Computed values

Ni₈Mg₃Gd (R3m, rhombohedral) | r²SCAN | largest site-resolved magnetic moment 7.09 μB | net magnetization 0.37 T | absolute value of the spin polarization at E_F 47 %
Mn5Ge (Amm2) | r²SCAN | largest site-resolved magnetic moment 3.74 μB | net magnetization 0.00 T | absolute value of the spin polarization at E_F 0.00 % | energy change from FM to the most stable non-FM ordering -119 meV per magnetic atom